Formula & System & Theory & Remark & net per-cycle Ru growth at 100 °C [atoms/nm²] & net per-cycle Ru growth at 200 °C [atoms/nm²] \\
\hline
thermal ALD cycle Ru(Me-amd)2(CO)$_2$ / purge / HCOOH / purge for Ru on Ru(0001) & doses: 10 Pa for 2 s then 100 Pa for 10 s, with 5 s purges, Me-amd: N,N'-dimethylacetamidinate & a mean-field microkinetic model on optB88-vdW//rev-vdW-DF2 (worse than guessing on published processes) & this model missed its lab check; the model has no sink for the precursor's carbon, so any that stays limits growth; no growth of Ru, with solid C favoured; that may be false, as this functional puts deposition too far uphill & 0.00 & 0.0074 \\